compound & symmetry & theory & remark & highest zone-center phonon [cm-1] \\
\hline
PtNi$_3$O$_6$ & No. 146 & DFT (r2SCAN) & without LO-TO splitting & 631 \\
Mo2PtNi & Pmm2 & DFT (r2SCAN) & without LO-TO splitting & 238 \\